Computed values

At the optB86b-vdW level, 3L H-MoTe₂ (AbA BaB AbA) (stacking listed bottom to top, anions in uppercase) (remark: not checked against measurements) shows a lattice constant a (taken from the isolated layer and kept fixed) of 3.518 angstrom, an interlayer binding energy per interface of 26.09 meV Å⁻², a potential step (top vacuum minus bottom vacuum) of 0.0 mV and an out-of-plane 2D polarization (positive upward) of 0.000 pC/m.
At the optB86b-vdW level, a vdW stack of 4 MoS₂ monolayers in AbA/BcB/AbA/BaB registry (stacking listed bottom to top, anions in uppercase) (remark: not checked against measurements) shows a lattice constant a (taken from the isolated layer and kept fixed) of 3.161 angstrom, an interlayer binding energy per interface of 25.26 meV Å⁻², a potential step (top vacuum minus bottom vacuum) of 0.0 mV and an out-of-plane 2D polarization (positive upward) of 0.000 pC/m.
At the optB86b-vdW level, a 5-layer stack of WS2 in AbA BcB CbC BcB CbC stacking (stacking listed bottom to top, anions in uppercase) (remark: not checked against measurements) shows a lattice constant a (taken from the isolated layer and kept fixed) of 3.168 angstrom, an interlayer binding energy per interface of 25.33 meV Å⁻², a potential step (top vacuum minus bottom vacuum) of -57.7 mV and an out-of-plane 2D polarization (positive upward) of -0.511 pC/m.
At the r²SCAN+rVV10 level, a parallel WSe₂ bilayer whose stacking order changes from AbA BcB to AbA CaC as one layer slides over the other (at 0.5 GPa vertical pressure, sites listed from the bottom up, capitals for anions) (remark: not checked against measurements) shows a lattice constant a (taken from the isolated layer and kept fixed) of 3.303 angstrom, a change in the electrostatic potential offset (upper vacuum plateau minus lower) of 108.9 mV, a switchable P_2D (half the absolute change in vertical dipole per area) of 0.482 pC/m, an interlayer slip barrier of 17.53 meV per unit cell, a lateral sliding barrier divided by the in-plane cell area of 1.855 meV Å⁻² and a critical shear stress for interlayer sliding of 489 MPa.
According to r²SCAN+rVV10, a parallel bilayer of WSi2N4 sliding from AbBcBbA BcCaCcB to AbBcBbA CaAbAaC stacking (stacking listed bottom to top, anions in uppercase) has a lattice constant a (taken from the isolated layer and kept fixed) of 2.895 angstrom.
According to DFT-LDA, a 4-layer stack of InSe in AbbA BaaB AccA CaaC stacking (sites lettered from the bottom, anions in capitals) (remark: not checked against measurements) has a lattice constant a (taken from the isolated layer and kept fixed) of 3.951 angstrom, a potential step (top vacuum minus bottom vacuum) of -10.9 mV and an out-of-plane 2D polarization (positive upward) of -0.097 pC/m.
At the rev-vdW-DF2 level, an antiparallel bilayer of PtS2 on H-MoTe2 sliding from AbA BaC to AbA CbA stacking (sites labeled bottom to top, uppercase for anions and lowercase for cations, strained to the same lattice parameter) (remark: not checked against measurements) shows a lattice parameter a of 3.535 angstrom, a change in the electrostatic potential offset (upper vacuum plateau minus lower) of -73.3 mV and a switchable P_2D (half the absolute change in vertical dipole per area) of 0.324 pC/m.
At the optB86b-vdW level, a 3-layer stack of GaS in AbbA BccB CbbC stacking (stacking listed bottom to top, anions in uppercase) (remark: not checked against measurements) shows a lattice constant a (taken from the isolated layer and kept fixed) of 3.592 angstrom, an interlayer binding energy per interface of 19.17 meV Å⁻², a potential step (top vacuum minus bottom vacuum) of -15.7 mV and an out-of-plane 2D polarization (positive upward) of -0.139 pC/m.